Computed values

compound; symmetry; functional; result
Ir1 Ni2 Ru2; P2_1/m; DFT-r2SCAN; "color coordinate L* 87; CIELAB red-green coordinate a* 1; CIELAB b* (+ yellow, − blue) 0.00; chroma C* 1"
Pd4S; P-421c; DFT-r2SCAN; "Pd 4d electron count per atom (filled states) 9.3; palladium 4d band centre (filled states only, Fermi level at zero) -2.58 eV; S 3p electron count per atom (filled states) 4.2; sulfur 3p band centre (filled states only, Fermi level at zero) -6.36 eV"